## V3W2 (R-3m)
DFT-r2SCAN results
mass density: 12.12 g cm⁻³
average nearest-neighbor distance: 2.625 Å
lattice constant a: 4.284 Å
c lattice constant: 13.46 Å
average distance from the V site to its 14 nearest neighbors: 2.822 Å

## tetragonal Ag1 Fe1 Ni1 (I4mm)
DFT-PBEsol results
mass density: 9.577 g cm⁻³
average nearest-neighbor distance: 2.497 Å
lattice constant a: 2.654 Å
c lattice constant: 10.95 Å
average distance from the Ag site to its 12 nearest neighbors: 2.701 Å

## RbBiS2 (R3m)
DFT-r2SCAN results
mass density: 5.137 g cm⁻³
average nearest-neighbor distance: 2.972 Å
lattice constant a: 4.138 Å
c lattice constant: 23.45 Å
average distance from the Rb site to its 6 nearest neighbors: 3.342 Å

## hexagonal Ag1 Si1 Zr1 (P-6m2)
DFT-r2SCAN results
mass density: 7.184 g cm⁻³
average nearest-neighbor distance: 2.660 Å
lattice constant a: 4.331 Å
c lattice constant: 3.232 Å
average distance from the Si site to its 3 nearest neighbors: 2.501 Å

## monoclinic C1 Ge4 Si1 Sn2 (Cm)
DFT-r2SCAN results
mass density: 5.404 g cm⁻³
average nearest-neighbor distance: 2.247 Å
lattice constant a: 7.803 Å
b: 7.943 Å
c lattice constant: 5.632 Å
angle β between the conventional lattice vectors a and c: 90.44 degrees

## orthorhombic As3 B1 Ga3 N1 (Pmm2)
DFT-r2SCAN results
mass density: 5.542 g cm⁻³
average nearest-neighbor distance: 2.172 Å
lattice constant a: 3.633 Å
b: 3.641 Å
c lattice constant: 10.39 Å
average distance from the B site to its 4 nearest neighbors: 2.150 Å

## Al3InS6 (R3)
DFT-r2SCAN results
mass density: 3.500 g cm⁻³
average nearest-neighbor distance: 2.403 Å
lattice constant a: 6.181 Å
c lattice constant: 16.70 Å
average distance from the Al site to its 6 nearest neighbors: 2.431 Å

## hexagonal Al4 Ga1 Ge1 Pt2 (P-6m2)
DFT-r2SCAN results
mass density: 8.086 g cm⁻³
average nearest-neighbor distance: 2.513 Å
lattice constant a: 4.497 Å
c lattice constant: 7.510 Å
average distance from the Al site to its 11 nearest neighbors: 2.815 Å

## rhombohedral N8 Si1 Zr5 (R-3m)
DFT-HSE06 results
mass density: 5.616 g cm⁻³
average nearest-neighbor distance: 2.040 Å
lattice constant a: 6.384 Å
c lattice constant: 14.98 Å
mean nearest-neighbour (NN) distance of silicon for a coordination number of 4: 2.015 Å
mean nearest-neighbour (NN) distance of zirconium for a coordination number of 4: 2.142 Å

## CsKRb2Mg4Bi4 (I4mm)
DFT-r2SCAN results
mass density: 4.868 g cm⁻³
average nearest-neighbor distance: 3.254 Å
lattice constant a: 7.029 Å
c lattice constant: 17.62 Å
average distance from the Bi site to its 4 nearest neighbors: 3.005 Å

## orthorhombic Mo1 V5 (Cmmm)
DFT-PBEsol results
mass density: 7.288 g cm⁻³
average nearest-neighbor distance: 2.547 Å
lattice constant a: 4.216 Å
b: 12.67 Å
c lattice constant: 2.991 Å
average distance from the Mo site to its 14 nearest neighbors: 2.773 Å

## trigonal Mo2 S7 Se1 Ta2 (P3m1)
r²SCAN+rVV10 results
mass density: 6.261 g cm⁻³
average nearest-neighbor distance: 2.453 Å
lattice constant a: 3.319 Å
c lattice constant: 23.83 Å
average distance from the Mo site to its 6 nearest neighbors: 2.433 Å

## trigonal I1 Sb1 Se1 (P3m1)
rev-vdW-DF2 results
mass density: 5.548 g cm⁻³
average nearest-neighbor distance: 2.941 Å
lattice constant a: 4.129 Å
c lattice constant: 6.641 Å
average distance from the I site to its 3 nearest neighbors: 3.196 Å
experiment: I1 Sb1 Se1 (Pnma): density 5.88 g/cm³ (298 K, X-ray)

## tetragonal Cd1 Cs1 P1 (P4/nmm)
DFT-r2SCAN results
mass density: 5.085 g cm⁻³
average nearest-neighbor distance: 3.016 Å
lattice constant a: 4.565 Å
c lattice constant: 8.661 Å
average distance from the Cs site to its 13 nearest neighbors: 3.855 Å

## Sc2TeSe (R3m)
DFT-r2SCAN results
mass density: 5.428 g cm⁻³
average nearest-neighbor distance: 2.761 Å
lattice constant a: 3.899 Å
c lattice constant: 20.67 Å
shortest distance between scandium and a neighbouring atom: 2.677 Å

## orthorhombic As1 Bi2 Ga3 (Cmc2_1)
DFT-r2SCAN results
mass density: 6.784 g cm⁻³
average nearest-neighbor distance: 2.560 Å
lattice constant a: 4.309 Å
b: 22.43 Å
c lattice constant: 7.113 Å
average distance from the Bi site to its 4 nearest neighbors: 2.730 Å

## PtAg2Au (P4/mmm)
DFT-r2SCAN results
mass density: 15.10 g cm⁻³
average nearest-neighbor distance: 2.831 Å
mean nearest-neighbour (NN) distance of silver for a coordination number of 12: 2.870 Å
mean nearest-neighbour (NN) distance of gold for a coordination number of 12: 2.870 Å

## hexagonal Al6 Ge2 Pd1 (P-62m)
DFT-PBEsol results
mass density: 4.569 g cm⁻³
average nearest-neighbor distance: 2.566 Å
lattice constant a: 6.674 Å
c lattice constant: 3.897 Å
average distance from the Pd site to its 9 nearest neighbors: 2.582 Å

## Zr2V2CN3 (Cmmm)
DFT-r2SCAN results
mass density: 6.511 g cm⁻³
average nearest-neighbor distance: 2.120 Å
lattice constant a: 6.248 Å
b: 8.808 Å
c lattice constant: 3.136 Å
average distance from the Zr site to its 6 nearest neighbors: 2.211 Å

## orthorhombic Ga1 N4 Sc3 (Cmmm)
DFT-r2SCAN results
mass density: 4.913 g cm⁻³
average nearest-neighbor distance: 2.198 Å
lattice constant a: 6.233 Å
b: 8.995 Å
c lattice constant: 3.142 Å
average distance from the Ga site to its 6 nearest neighbors: 2.207 Å

## CsLiZrBr4Cl2 (C2)
DFT-r2SCAN results
mass density: 3.179 g cm⁻³
average nearest-neighbor distance: 2.662 Å
lattice constant a: 6.745 Å
b: 12.00 Å
c lattice constant: 8.031 Å
angle β between the conventional lattice vectors a and c: 92.90 degrees

## WRh4 (I4/mmm)
DFT-r2SCAN results
mass density: 13.96 g cm⁻³
average nearest-neighbor distance: 2.675 Å
lattice constant a: 2.720 Å
c lattice constant: 19.14 Å
average distance from the W site to its 12 nearest neighbors: 2.705 Å

## tetragonal Cu1 Ir2 Ni1 (I-4m2)
DFT-r2SCAN results
mass density: 16.62 g cm⁻³
average nearest-neighbor distance: 2.604 Å
lattice constant a: 3.683 Å
c lattice constant: 7.465 Å
average distance from the Cu site to its 12 nearest neighbors: 2.616 Å

## Zn2PdPt3Si4 (C2)
DFT-r2SCAN results
mass density: 9.673 g cm⁻³
average nearest-neighbor distance: 2.457 Å
lattice constant a: 8.943 Å
b: 6.851 Å
c lattice constant: 5.499 Å
angle β between the conventional lattice vectors a and c: 107.7 degrees